formula & symmetry & method & formation enthalpy [eV atom⁻¹] \\
\hline
CuNi2O3 & I4/mmm & r²SCAN & -0.95 \\